First-principles data

Q: What does r2SCAN meta-GGA give for ordered AlP0.5Sb0.5 (Pmc21, orthorhombic) (-1% biaxial strain in the (001) plane)?
A: The lattice parameter a is 4.060 Å, the b-axis length is 7.044 Å, the c-axis length is 6.784 Å, the crystal density is 3.538 g cm⁻³, the mean NN distance is 2.438 Å and the smallest first-neighbour distance of aluminum is 2.367 Å.

Q: What does HSE06 hybrid DFT give for Cu4Cd2SiGeS8 (Pm)?
A: The lattice parameter a is 6.296 Å, the b-axis length is 7.689 Å, the c-axis length is 6.548 Å, the crystal density is 4.380 g cm⁻³, the mean NN distance is 2.263 Å and the β (conventional cell) is 90.08 °.